Calculated properties

Sr2Pd, slab model of the (001) surface, thickness ≈ 10 Å, La substituted for the outermost Sr | hybrid DFT (HSE06) (remark: doubtful: this k-mesh is coarse for a metal) | work function 2.55 eV
CoNi2Cu in P4/mmm, #123, Pd(Cu), sublattice concentration 1/8 | DFT-PBEsol | lattice constant a 2.472 Å | lattice constant c 7.017 Å | mean distance from the doped site to its 12 nearest neighbours 2.533 Å | change in volume per atom 1.221 %
La2AgZn4Ge3 in C222, #21, In(Ge) (4-fold site), sublattice concentration 1/9 | hybrid DFT (HSE06) (remark: doubtful: it includes the strain energy of another functional's geometry) | substitution energy 0.02 eV
CsRb3RhO4 in Cm, #8 | hybrid DFT (HSE06) | net magnetic moment 0.33 μB/atom
AgCuF3 in Pnma, #62, (100)-oriented surface, 5.5 Å thin film | DFT-PBEsol (remark: doubtful) | work function 6.24 eV
Co2NiAl3 in P3m1, #156, (11-20)-oriented surface, 5.4 Å thin film | HISS | work function 4.28 eV
LTO La2CuO4, Ba(La), sublattice concentration 1/8 | DFT (r2SCAN) | lattice constant a 5.326 Å | lattice constant b 13.32 Å | lattice constant c 5.378 Å | mean distance from the doped site to its 8 nearest neighbours 2.771 Å | change in volume per atom 0.079 %
Ca4TiN4 in P-1, Ta substituting for Ti, 1 in 4 | hybrid DFT (HSE06) (remark: doubtful: the moment doesn't fit the electron count, so bands are partly filled on this k-mesh) | theoretical widest gap near the Fermi level 2.021 eV | theoretical gap between filled and empty levels 0.000 eV | net spin moment of the cell 0.750 μB | largest spin moment on one atom 0.021 μB
Zr2Ti2CN3 in R3m | DFT-PBEsol | lattice constant a 3.125 Å | lattice constant c 30.51 Å | density 6.412 g/cm³ | mean distance to the nearest neighbour 2.181 Å | shortest distance between two atoms 2.146 Å
hcp Au in P6_3/mmc, #194, (11-20)-oriented surface, 8.5 Å thin film | DFT-PBEsol | work function 5.09 eV; vs lab value: Au (Fm-3m): work function = 5.1 eV (approximate value)
GaAl3BAs5 in Imm2, #44 | DFT-PBEsol | mean electron effective mass 0.18 m_e
CaNi2Ga2 in I4/mmm, #139 | DFT (LDA) (remark: doubtful: it includes the strain energy of another functional's geometry) | formation energy -0.40 eV/atom
HAlSeO5 in C2/c | hybrid DFT (HSE06) | theoretical band gap 5.37 eV
SrCa5Pt3Li3 in Cm, #8 | DFT (r2SCAN) | density of states within about 0.4 eV of the Fermi level 0.522 states/eV per atom | energy of mixing from Sr2PtLi and Ca2PtLi in the R3m structure 0.848 meV/atom
Hf5PtZn4 in P4/mmm, #123 | DFT (LDA) | density of states within about 0.2 eV of the Fermi level 0.561 states/eV per atom
BaPt2GeBi in P2_1/m, #11, (100)-oriented surface, 9.5 Å thin film | HISS | work function 3.54 eV